With LAK on r2SCAN geometries, we obtain for an O atom (bonded to 3 In; 3.87 Å from the defect) at interstitial H (charge +1; as a hydroxyl; nearest metals In at 2.7 Å, In at 2.7 Å, In at 2.9 Å, Zn at 3.1 Å and In at 3.1 Å) in amorphous In-Ga-Zn oxide (In:Ga:Zn = 10:1:1) (remark: such values missed their lab check; a learned potential made the glass) a C_Q(¹⁷O) of 4.69 MHz.
With HSE06 on r2SCAN geometries, we obtain for an O atom (bonded to 1 In and 3 Zn; 3.08 Å from the defect) at interstitial H (charge -1; as H on metal; nearest metals Zn at 1.6 Å, In at 2.0 Å, In at 3.3 Å, In at 3.3 Å and Zn at 3.4 Å) in amorphous oxide with a metal composition of In:Ga:Zn = 5:1:6 (remark: such values missed their lab check; a learned potential made the glass; usually not the lowest form at this charge; the sign means little, as η is near 1) a C_Q(¹⁷O) of -2.81 MHz.